According to rigid-ion Morse (force field), rutile SnO2 in P42/mnm (-0.8% uniaxial strain along [001]) has an E(ε) − E(0) of 0.857 meV atom⁻¹ and a σ<sub>uniaxial</sub> (tensile > 0) of -2.861 GPa.
According to DFT (PBEsol), NaLiV2O6 in C2/c (+1% biaxial strain in the (001) plane) has an E(ε) − E(0) of 0.199 meV atom⁻¹ and an average in-plane stress (tensile positive) of 0.533 GPa.
At the PET-OMat-S (machine-learned potential) level, GeSi<sub>2</sub>O<sub>6</sub> in C2 ([010]–[100] shear strain: +1.5%) shows an E(ε) − E(0) of 0.290 meV atom⁻¹ and a stress in shear of 0.454 GPa.
At the PET-OMat-S+D3(BJ) (machine-learned potential) level, antimony(III) telluride (Sb<sub>2</sub>Te<sub>3</sub>) in Pnma (+2% biaxial strain parallel to (100)) shows an E(ε) − E(0) of 4.500 meV atom⁻¹ and an average in-plane stress (tensile positive) of 1.087 GPa.
At the r2SCAN meta-GGA level, W2MoSi6 in C222 (-0.8% biaxial strain in the (100) plane) shows an E(ε) − E(0) of 3.064 meV atom⁻¹ and an average in-plane stress (tensile positive) of -4.551 GPa.
According to DFT (PBE), Y2ScAlO6 in P-6m2 (+1% biaxial strain in the (0001) plane) has an E(ε) − E(0) of 1.825 meV atom⁻¹ and an average in-plane stress (tensile positive) of 2.326 GPa.
At the PET-MAD-S 1.6 (machine-learned potential) level, SrCd2As2 in P-3m1 (+2.4% biaxial strain in the (0001) plane) shows an E(ε) − E(0) of 9.316 meV atom⁻¹ and an average in-plane stress (tensile positive) of 2.317 GPa.
At the MACE-MPA-0 (machine-learned potential) level, Ga<sub>2</sub>In<sub>4</sub>As<sub>3</sub>Sb<sub>3</sub> in Amm2 ([100]–[010] shear strain: +4.5%) shows an E(ε) − E(0) of 2.827 meV atom⁻¹ and a stress in shear of 0.776 GPa.
At the MACE-MPA-0 (machine-learned potential) level, Ca6SiGeO2 in Imm2 (+1.6% uniaxial strain along [100]) shows an E(ε) − E(0) of 1.696 meV atom⁻¹ and a σ<sub>uniaxial</sub> (tensile > 0) of 1.563 GPa.
At the PET-MAD-S 1.6+D3(BJ) (machine-learned potential) level, titanium orthosilicate (TiSiO<sub>4</sub>) in C2/m (+3% axial strain along [010] at fixed cross-section) shows an E(ε) − E(0) of 10.48 meV atom⁻¹ and a σ<sub>uniaxial</sub> (tensile > 0) of 10.78 GPa.
At the CHGNet 0.3.0 (machine-learned potential) level, a 2D form of BiScSb<sub>2</sub>Te<sub>6</sub> (in-plane strain: +1.5%, biaxial) shows an E(ε) − E(0) of 0.987 meV atom⁻¹ and a mean normal membrane stress (tension positive) of 0.308 N/m.
According to PET-OMat-S (machine-learned potential), W<sub>2</sub>MoO<sub>9</sub> in Cmmm (+3% [001] uniaxial strain) has an E(ε) − E(0) of 20.44 meV atom⁻¹ and a σ<sub>uniaxial</sub> (tensile > 0) of 13.46 GPa.
At the DFT (PBE) level, matlockite-type BaFBr (-1.2% [110] uniaxial strain) shows an E(ε) − E(0) of 0.577 meV atom⁻¹ and a σ<sub>uniaxial</sub> (tensile > 0) of -0.611 GPa.
At the MACE-MPA-0 (machine-learned potential) level, B1 aluminum nitride ([001]–[110] shear strain: +3.6%) shows an E(ε) − E(0) of 9.809 meV atom⁻¹ and a stress in shear of 10.54 GPa.
At the PET-OMat-S (machine-learned potential) level, Ga<sub>6</sub>NP<sub>5</sub> in C222 (+2.4% biaxial strain parallel to (001), zero out-of-plane strain) shows an E(ε) − E(0) of 12.34 meV atom⁻¹ and an average in-plane stress (tensile positive) of 4.120 GPa.
At the MACE-MPA-0+D3(BJ) (machine-learned potential) level, SnSiO<sub>4</sub> in Cc (-1.2% [010] uniaxial strain) shows an E(ε) − E(0) of 0.295 meV atom⁻¹ and a σ<sub>uniaxial</sub> (tensile > 0) of -0.486 GPa.
At the SevenNet-l3i5 (machine-learned potential) level, Nb<sub>4</sub>C<sub>2</sub>PS in P-6m2 (-2.4% biaxial strain parallel to (0001)) shows an E(ε) − E(0) of 10.70 meV atom⁻¹ and an average in-plane stress (tensile positive) of -5.269 GPa.
According to SevenNet-0 (machine-learned potential), NiBi2 in C2/m (-0.8% biaxial strain in the (001) plane) has an E(ε) − E(0) of 0.507 meV atom⁻¹ and an average in-plane stress (tensile positive) of -0.423 GPa.
According to DFT (PBE), anatase HfO2 in I41/amd (-2% biaxial strain in the (001) plane) has an E(ε) − E(0) of 10.26 meV atom⁻¹ and an average in-plane stress (tensile positive) of -5.668 GPa.
At the PET-MAD-S 1.6 (machine-learned potential) level, Sn<sub>2</sub>Ge<sub>3</sub>Si<sub>3</sub> in Cm (-0.5% [100] uniaxial strain) shows an E(ε) − E(0) of 0.227 meV atom⁻¹ and a σ<sub>uniaxial</sub> (tensile > 0) of -0.571 GPa.
According to DFT (PBE), beta-yttrium pyrosilicate (+1% [001] uniaxial strain) has an E(ε) − E(0) of 0.473 meV atom⁻¹ and a σ<sub>uniaxial</sub> (tensile > 0) of 1.216 GPa.
According to SevenNet-l3i5+D3(BJ) (machine-learned potential), alpha-lithium nitride (-0.5% biaxial strain parallel to (0001)) has an E(ε) − E(0) of 0.300 meV atom⁻¹ and an average in-plane stress (tensile positive) of -0.918 GPa.
At the PET-OMat-S+D3(BJ) (machine-learned potential) level, ZrHf<sub>2</sub>S<sub>6</sub> in C2/m (-4.5% biaxial strain parallel to (001), zero out-of-plane strain) shows an E(ε) − E(0) of 37.36 meV atom⁻¹ and an average in-plane stress (tensile positive) of -6.864 GPa.
At the PET-OMAD-S (machine-learned potential) level, cubic BiRb<sub>3</sub> in Fm-3m (+1.6% axial strain along [110] at fixed cross-section) shows an E(ε) − E(0) of 0.613 meV atom⁻¹ and a σ<sub>uniaxial</sub> (tensile > 0) of 0.275 GPa.
At the PW91 level, lonsdaleite silicon (-0.5% [1-100] uniaxial strain) shows an E(ε) − E(0) of 0.267 meV atom⁻¹ and a σ<sub>uniaxial</sub> (tensile > 0) of -0.834 GPa.
At the DFT (PBE) level, Ga<sub>2</sub>BAs<sub>3</sub> in Imm2 (-3% biaxial strain parallel to (010), zero out-of-plane strain) shows an E(ε) − E(0) of 23.80 meV atom⁻¹ and an average in-plane stress (tensile positive) of -6.586 GPa.
According to PET-OMAD-S+D3(BJ) (machine-learned potential), sylvanite AgAuTe<sub>4</sub> (+1.5% axial strain along [010] at fixed cross-section) (remark: doubtful: it relaxed to a cell whose proportions differ from the given one's by over 8%) has an E(ε) − E(0) of 1.929 meV atom⁻¹ and a σ<sub>uniaxial</sub> (tensile > 0) of 1.683 GPa.
According to EAM (force field), W<sub>3</sub>Mo in Fm-3m (+1% biaxial strain parallel to (001)) has an E(ε) − E(0) of 5.323 meV atom⁻¹ and an average in-plane stress (tensile positive) of 5.311 GPa.
According to DFT-LDA, MoSTe in Cm (+3% [001] uniaxial strain) has an E(ε) − E(0) of 7.977 meV atom⁻¹ and a σ<sub>uniaxial</sub> (tensile > 0) of 3.943 GPa.
At the r2SCAN meta-GGA level, AgNbZrLi in Pmm2 (+1% biaxial strain parallel to (100)) (remark: doubtful) shows an E(ε) − E(0) of 1.638 meV atom⁻¹.
At the rigid-ion Morse (force field) level, Zn<sub>7</sub>MgO<sub>8</sub> in Pm (-0.5% [001] uniaxial strain) shows an E(ε) − E(0) of 0.093 meV atom⁻¹ and a σ<sub>uniaxial</sub> (tensile > 0) of -0.512 GPa.
According to MACE-MPA-0 (machine-learned potential), Zn<sub>4</sub>CdSe<sub>5</sub> in I-4m2 (-2% [001] uniaxial strain) has an E(ε) − E(0) of 1.114 meV atom⁻¹ and a σ<sub>uniaxial</sub> (tensile > 0) of -0.691 GPa.